Q: What does rev-vdW-DF2 give for NH2NH adsorbed on the (111) surface of rhodium precovered with 1.3 hfac per nm² (1.57 nm² cell, hfac: hexafluoroacetylacetonate)?
A: The closest N(ads)–Rh(surf) contact is 2.09 Å, the N-H bond length of the adsorbed species is 1.03 Å and the N–N bond length in the adsorbate is 1.44 Å.